Computed values

With HSE, we obtain for a slab cut parallel to the (110) plane of ZrPd$_{2}$In intermetallic (about 7 Å thick, with Pb for the outermost In) (remark: doubtful) a D(E) averaged from about 0.2 eV below to about 0.2 eV above E$_{F}$ of 0.312 states/eV per atom.

With GGA-PBEsol, we obtain for a slab cut parallel to the (010) plane of iridium telluride (IrTe$_{5}$) (about 8 Å thick) a D(E) averaged from about 0.2 eV below to about 0.2 eV above E$_{F}$ of 0.620 states/eV per atom.

With HSE, we obtain for the (100) surface of MgPt2Al (I4/mmm) (10.2 Å film) a D(E) averaged from about 0.2 eV below to about 0.2 eV above E$_{F}$ of 0.342 states/eV per atom.

With r²SCAN, we obtain for the (100) facet of ThCr2Si2-type Fe2HoSi2 (No. 139) (3.9 Å slab) (remark: doubtful: the cell isn't fully relaxed) a D(E) averaged from about 0.2 eV below to about 0.2 eV above E$_{F}$ of 0.878 states/eV per atom, a near-E$_{F}$ spin polarization of -39.46 % and a maximum spin magnetic moment on a single atom of 3.775 Bohr magnetons.

With HSE, we obtain for the (10$\bar{1}$0) face of CoPt$_{2}$Ni intermetallic (R$\bar{3}$m, no. 166) (7.7 Å film) a D(E) averaged from about 0.2 eV below to about 0.2 eV above E$_{F}$ of 0.299 states/eV per atom, a near-E$_{F}$ spin polarization of -6.98 % and a maximum spin magnetic moment on a single atom of 2.419 Bohr magnetons.

Calculations on a (110) film of TaPt (about 9 Å thick ({11-22} on the underlying hexagonal axes), with Ni for the outermost Pt) with GGA-PBEsol yield a D(E) averaged from about 0.2 eV below to about 0.2 eV above E$_{F}$ of 0.841 states/eV per atom.

With GGA-PBEsol, we obtain for the (10-10) surface of ZrTiMn4 (P-3m1) (8.3 Å film) a D(E) averaged from about 0.2 eV below to about 0.2 eV above E$_{F}$ of 1.351 states/eV per atom.

With AM05, we obtain for Cu3Si2 (R-3m) a D(E) averaged from about 0.2 eV below to about 0.2 eV above E$_{F}$ of 0.248 states/eV per atom.

With HISS, we obtain for the (010) surface of Ca3YZr2N6 (C2/m) (5.0 Å film) a D(E) averaged from about 0.2 eV below to about 0.2 eV above E$_{F}$ of 0.288 states/eV per atom.

With WC, we obtain for the (100) face of CoNi$_{4}$Cu$_{5}$ intermetallic (C2/m, no. 12) (18.6 Å film) a D(E) averaged from about 0.2 eV below to about 0.2 eV above E$_{F}$ of 1.030 states/eV per atom, a near-E$_{F}$ spin polarization of -65.13 % and a maximum spin magnetic moment on a single atom of 1.724 Bohr magnetons.

Calculations on the (100) face of LaIrGa$_{3}$ intermetallic (I4mm, no. 107) (6.4 Å film) with r²SCAN (remark: doubtful) yield a D(E) averaged from about 0.2 eV below to about 0.2 eV above E$_{F}$ of 0.646 states/eV per atom.

Calculations on the (001) face of titanium zinc oxide (Ti$_{3}$Zn$_{2}$O) (P4$_{1}$32, no. 213) (5.1 Å film) with WC yield a D(E) averaged from about 0.2 eV below to about 0.2 eV above E$_{F}$ of 1.066 states/eV per atom.